{"formula": "Mn2NiPt", "sg": "P4/mmm", "xc": "r2SCAN", "theoretical band gap [eV]": 0.0}